Computed values

When Sr2PdPtH8 (space group C2/m) is calculated with HSE06 (remark: doubtful: it includes the strain energy of another functional's geometry), the alloy formation enthalpy from the Immm parent compounds SrPtH4 and SrPdH4 is 0.131 meV/atom.